First-principles data

When AcAlN₂ (space group P2₁2₁2₁) is calculated with r2SCAN meta-GGA, the net moment is 0.00 μB/atom.
When KBa₂SrTi₂Ta₂O₁₂ (space group R3̄m) is calculated with r2SCAN meta-GGA, the shear modulus is 113 GPa and the Young's modulus is 281 GPa.
We ran isotropic Eliashberg theory in r2SCAN on TiVMoB6 (space group P6mm) and found that its superconducting temperature by isotropic Eliashberg theory is 2.7 K.
When CdMnS₂ (space group P3m1) (temperature: 300, mass of: Cd, mass: 200.6) is calculated with Boltzmann equation in r2SCAN, with Cd's mass set to 200.6, the mean width of the phonons, as a share of their frequency, at 300 K by the Boltzmann equation in r2SCAN, with one element's mass changed is 1.52 %, the share of the lattice thermal conductivity that is tunnelling between modes at 300 K by the Boltzmann equation in r2SCAN, with one element's mass changed is 1.30 %, the share of the heat-carrying phonons' scattering that is by four-phonon collisions at 300 K by the Boltzmann equation in r2SCAN, with one element's mass changed is 22.9 % and the free path beyond which half of the heat is carried at 300 K by the Boltzmann equation in r2SCAN, with one element's mass changed is 71.5 nm.
When the (311) facet of Sm₄MgRh (space group F4̄3m) is calculated with r2SCAN meta-GGA, the surface energy is 1.09 J/m2.
When Ba₃CaMg₅Bi₆ (space group P31m) (wavelength: 980, thickness: 1000, diameter: 20, bias: 1, gap: HSE06, bands: hse06) is calculated with a photodiode's simulation (drift-diffusion, with HSE06's gap and carriers and r2SCAN's spectrum), the photodiode bandwidth is 18.81 GHz, the quantum efficiency at 980 nm is 94 %, the bandwidth-efficiency product is 17.74 GHz and the saturation current density is 1602.3 A/cm².
We ran HSE06 hybrid DFT on spinel ZnCo₂S₄ (temperature: 300) and found that its lattice thermal conductivity in its best direction at 300 K by the Boltzmann equation in HSE06 is 30.64 W/(m K), its mean lattice thermal conductivity with one isotope of each element at 300 K by the Boltzmann equation in HSE06 is 31.64 W/(m K), its share of the heat-carrying phonons' scattering that is by four-phonon collisions at 300 K by the Boltzmann equation in HSE06 is 4.4 %, its free path beyond which half of the heat is carried at 300 K by the Boltzmann equation in HSE06 is 217.7 nm, its lattice thermal conductivity along a at 300 K by the Boltzmann equation in HSE06 is 30.64 W/(m K) and its lattice thermal conductivity along b at 300 K by the Boltzmann equation in HSE06 is 30.64 W/(m K).
We ran r2SCAN meta-GGA on Sr2AgO3 (space group Immm) and found that its net moment is 0.00 μB/atom.
When SnGeTeSe (space group R3m) is calculated with r2SCAN+rVV10, the density is 5.99 g/cm³, the energy above competing phases is 46 meV/atom and the cohesive energy is 3.39 eV/atom.
When MgTi2Ge2O9 (space group C2/c) is calculated with r2SCAN meta-GGA, the electronic permittivity by r2SCAN is 4.83.
When MgNb2O4 (space group R3m) is calculated with G0W0 with spin-orbit coupling, the computed band gap is 1.18 eV.
When the (022̄1) facet of LiGeN (space group R3m) is calculated with r2SCAN+rVV10 (remark: may be polar), the surface energy is 1.11 J/m2.
We ran r2SCAN meta-GGA on In₃SnSe₄ (space group Pm3̄m) and found that its computed band gap is 0.00 eV.
We ran r2SCAN meta-GGA on MgTiAs₂O₆ (space group P3m1) and found that its shear modulus is 49 GPa and its Young's modulus is 126 GPa.
When HfAl2 (space group Fd-3m) is calculated with r2SCAN meta-GGA, the shear modulus is 107 GPa and the Young's modulus is 250 GPa.
When the (202̄5) facet of ScNb₄B₆P₂ (space group P6̄m2) is calculated with r2SCAN meta-GGA, the surface energy is 2.60 J/m2.